DFT results

Crystal & Space group & Case & Method & Remark & Result \\
\hline
BeSi2CN2 & Cm, monoclinic & - & r²SCAN & - & average volume per atom 9.1 A^3/atom \\
Li4BaBi2Te & P4/mmm, tetragonal & - & r²SCAN+rVV10 & - & max ν_NQR(²⁰⁹Bi) 183.22 MHz \\
TlSbS2 & C2/c & - & GGA-PBE & - & smallest principal value of the conduction-band effective mass tensor 0.592 m_0; heaviest principal electron mass 0.971 m_0; conduction-band density of states effective mass 2.538 m_0; energy separation to the next conduction band at the CBM 0.13 eV; mh* along the lightest direction 0.453 m_0; mh* along the heaviest direction 1.068 m_0 \\
KCuS & P2_1/m, monoclinic & - & HSE & - & ΔEf -0.88 eV per atom \\
K2NbMo5S6 & Pm, monoclinic & - & r²SCAN+rVV10 & - & ΔEf -0.94 eV per atom \\
HgCl·H2O & C2, monoclinic & - & DD-r²SCANH with spin-orbit coupling & - & DD-r2SCANH minimum direct gap minus fundamental gap 0.07 eV \\
c-In2O3 & - & - & r²SCAN+rVV10 & - & net magnetic moment μ 0.00 Bohr magnetons per atom \\
L12 Pt3Pb & - & wavelength: 633, thickness: 10 & r²SCAN, for the best-conducting or the mean polarisation & above a zero of ε1 at 0.31 eV that is too damped to count & lowest plasmon resonance energy (max-conductivity or avg. polarization) 21.84 eV \\
Lu2CBi & P6_3/mmc, hexagonal & - & r²SCAN+rVV10 & - & current spin polarisation (positive for majority spin) 0.0 %; rms Fermi velocity 8.18 10⁵ m/s; min. plasma freq. over all directions 1.24 eV; resistivity–MFP product 23.5 10⁻¹⁶ Ω m²; ρλ figure of merit along the optimum axis 16.4 10⁻¹⁶ Ω m²; worst-axis ρλ product 175.2 10⁻¹⁶ Ω m² \\
Au2InPb3 & P-4m2 & - & GGA-PBEsol & - & ω_log 5.4 meV; London penetration depth λL in the clean limit 41 nm; clean-limit coherence length 470 nm; relative width of the superconducting gap distribution on the Fermi surface 10 %; λ⟨ω²⟩ 36 meV² \\
NaLi2S & P-3m1 & - & r²SCAN & - & ΔEf -1.04 eV per atom \\
GeOsS & Pmn21 & - & r²SCAN, of the electrons alone, at long wavelengths & - & refractive index 4.140; optical anisotropy Δn 0.466 \\
Sc2IrIn & P4/mmm & - & isotropic Eliashberg theory in PBEsol & - & isotropic Eliashberg Tc 0.0 K \\
AlVO4 & Cmm2, orthorhombic & spin polarisation off & r²SCAN+rVV10 & - & ΔEf -2.86 eV per atom \\
LiI3 & P-62c, hexagonal & - & r²SCAN+D4 & - & average volume per atom 38.0 A^3/atom \\
NaBeH3 & Immm, orthorhombic & - & HSE & - & ion-clamped dielectric constant 2.58; lowest optical phonon frequency at Γ -277 cm-1; highest Γ-point phonon frequency including LO–TO splitting 1866 cm-1 \\